thermal ALD of Rh on Rh(111) from RhH(PF3)4, then CH3OH, doses: 10 Pa for 2 s then 100 Pa for 10 s, with 5 s purges by a mean-field microkinetic model on r2SCAN+rVV10//rev-vdW-DF2 (worse than guessing on published processes) (remark: this model missed its lab check; the slab's lower magnetic state isn't used; self-limited growth, with solid Rh2P favoured; the precursor alone deposits more if its residues can form a compound; growth that counts as self-limited may still rise with the dose) → net growth per cycle (GPC) of Rh at 300 °C 1.9 atoms/nm²